DFT results

amorphous SiO2 with 4.1 OH per nm², band of the C-C stretch of CH bonded to two C (mixed with the bend of CH bonded to two C; the highest in wavenumber of 4 such; 2 modes per cell) at the reacting site after the step O-H* + SiPh(OMe)3 → O-SiPh(OMe)2* + MeOH, 1.5 nm² cell; r²SCAN+rVV10 (remark: not checked against measurements; one small patch, and a learned potential made the glass; the product may have lower forms); IR intensity per cell from the dynamic dipole normal to the surface: 0.7 km/mol
β-Si3N4(0001) with surface densities of 6.0 nm⁻² for NH2 and 6.0 nm⁻² for NH, band of the symmetric Si-Cl stretch of Cl bonded to Si (mixed with the skeletal bend at Si bonded to C, two Cl and N; one mode per cell) at the reacting site after the step N-H* + Si(nPr)Cl3 → N-Si(nPr)Cl2* + HCl, lateral cell size 1.5 nm²; r²SCAN+rVV10 (remark: not checked against measurements; the product may have lower forms; less sure, as it couples to atoms that were held); IR intensity per cell from the dynamic dipole normal to the surface: 10 km/mol
otherwise H-covered Si(001)-2×1, band of the Si-H stretch of SiH bonded to Cl and two Si (one mode per cell) at the reacting site before the step Cl* + H* → HCl(g) (with one atom from each of two neighbouring top atoms that aren't dimerised (SiH-Cl and GeH-H); each site atom also has an outer H), 2.4 nm² cell; PBEsol (remark: not checked against measurements; rough, from few k-points); in-plane infrared intensity Ix + Iy per cell: 280 km/mol
H-passivated Ge(001)-2×1, band of the antisymmetric Ge-H stretch of GeH2 bonded to two Ge (2 modes per cell) at the reacting site before the step H* + H* → H2(g) (with both atoms from the first of two neighbouring top atoms that aren't dimerised (GeH-H and GeH-H); each site atom also has an outer H), lateral cell size 2.6 nm²; r²SCAN+rVV10 (remark: not checked against measurements; this method's intensities are noisy on Si and Ge, and weak ones by twofold or more); IR intensity per cell from the dynamic dipole normal to the surface: 23 km/mol